First-principles data

- tetragonal Ru<sub>2</sub>CaSr<sub>3</sub>H<sub>12</sub> (space group P-4m2), reaction: release_H2: the RPA on a reaction (on r2SCAN's orbitals) energy to give off H2 by the RPA 1.85 eV per molecule
- LaYH4 (space group P4/mmm), reaction: release_H2: the RPA on a reaction (on r2SCAN's orbitals) energy to give off H2 by the RPA 1.92 eV per molecule
- tetragonal Pd<sub>3</sub>Sc<sub>7</sub>H<sub>8</sub> (space group P4/mmm): the RPA on a reaction (on r2SCAN's orbitals, with some energies from r2SCAN) (remark: with the correction of another form of a product) energy to give off H2 by the RPA 1.89 eV per molecule
- tetragonal Ru<sub>3</sub>CaSr<sub>5</sub>H<sub>18</sub> (space group I-4m2): the RPA on a reaction (on r2SCAN's orbitals) energy to give off H2 by the RPA 1.86 eV per molecule
- trigonal RuMg<sub>2</sub>SrH<sub>8</sub> (space group P-3m1): the RPA on a reaction (on r2SCAN's orbitals) energy to give off H2 by the RPA 0.91 eV per molecule